r²SCAN+SOC run on Hf2Pd3Au4 (space group C2/m) finished: density of states N(E) averaged over approximately EF ± 0.2 eV = 0.297 states/eV per atom
vdW-DF2 run on La2Cd2Ge (space group Cmcm), +1.5% uniaxial strain along [100] finished: density of states N(E) averaged over approximately EF ± 0.2 eV = 0.940 states/eV per atom
LDA run on VTe2 (space group P-3m1) finished: density of states N(E) averaged over approximately EF ± 0.2 eV = 0.844 states/eV per atom, mean Fermi velocity ⟨vF⟩ = 3.039 10⁵ m/s, largest local magnetic moment (spin contribution) = 0.002 μB, spin polarization around the Fermi energy = 5.08 %
WC run on Rh3Cu2 (space group R-3m) finished: density of states N(E) averaged over approximately EF ± 0.2 eV = 1.075 states/eV per atom
LDA run on Zr2AgNi3In2 (space group P-4m2), -1.5% uniaxial strain along [001] finished: density of states N(E) averaged over approximately EF ± 0.2 eV = 0.675 states/eV per atom
r²SCAN+D3(BJ) run on In4NPAs2 (space group P3m1), 4 GPa finished: density of states N(E) averaged over approximately EF ± 0.2 eV = 0.076 states/eV per atom
PBEsol run on Ta3V2CN4 (space group P3m1) finished: density of states N(E) averaged over approximately EF ± 0.2 eV = 0.358 states/eV per atom
PBEsol run on Ca5Pt4 (space group C2/m), +2.25% biaxial strain in the (001) plane, other dimensions held (remark: doubtful: the k-mesh, or the interpolation on it, may be too coarse) finished: density of states N(E) averaged over approximately EF ± 0.2 eV = 0.312 states/eV per atom
PBEsol+U run on Ca2CuO3 (space group Immm), 15 GPa finished: density of states N(E) averaged over approximately EF ± 0.2 eV = 0.110 states/eV per atom
PBEsol+SOC run on CeGaO3 (space group R-3c) finished: density of states N(E) averaged over approximately EF ± 0.2 eV = 1.667 states/eV per atom, largest local magnetic moment (spin contribution) = 0.904 μB, magnitude of the largest atomic orbital magnetic moment = 1.143 μB
PBEsol run on Pd4Al (space group I4/m), lattice fixed to that of Ni4Al finished: density of states N(E) averaged over approximately EF ± 0.2 eV = 0.467 states/eV per atom
LDA run on Lu3Ru2Pt (space group P4/mmm) finished: density of states N(E) averaged over approximately EF ± 0.2 eV = 0.454 states/eV per atom